First-principles data

tetragonal Hf₃TiO₈ (I4̄2m, No. 121)
functional: r2SCAN
cohesive energy E_c including the spin-orbit interaction: 7.43 eV per atom

LaY2N3 (C2/m)
functional: r²SCAN + SOC
remark: The undoped crystal's own electrons and holes change the coefficient by 10 μV/K or more up to 10¹⁸ per cm³ at 600 K and up to 10¹⁹ at 900 K, and the second set's often at heavier doping and lower temperature too. Those values, of which some even have their sign reversed, hang on the gap, and on giving electrons and holes the same relaxation time. r2SCAN usually makes a gap too narrow. HSE06 gives these bands a gap of 1.04 eV
intrinsic charge-carrier density (n_i, 300 K): 2.4e+14 cm^-3
intrinsic charge-carrier density (n_i, 600 K): 3e+17 cm^-3
intrinsic charge-carrier density (n_i, 900 K): 4.7e+18 cm^-3